Simulation summary

compound; system; method; remark; mean ICOHP of the intact back bonds to W before the modification (surface W bonded to 1 O of the added atoms) [eV]; mean ICOHP of the intact back bonds to W after the modification (surface W bonded to 1 O of the added atoms) [eV]
O-adsorbed W(110) (θ = 4.7 O/nm², initially adsorbate-free surface); 0.85 nm² cell; r²SCAN+rVV10; from a provisional projection; -2.60; -2.41